r2SCAN meta-GGA run on Sr₂GaNbO₆ (space group I4/m, #87) finished: ρ = 5.87 g cm⁻³, energy above the convex hull of competing phases = -28 meV/atom, cohesive energy Ec = 5.97 eV atom⁻¹
r2SCAN+rVV10 run on Cu₂MgSiS₄ (space group I4̄2m, #121) finished: ρ = 3.48 g cm⁻³, cohesive energy Ec = 4.24 eV atom⁻¹; vs observed: Cu2MgSiS4 (orthorhombic, Pmn21): density 3.392 g/cm³ (from X-ray cell)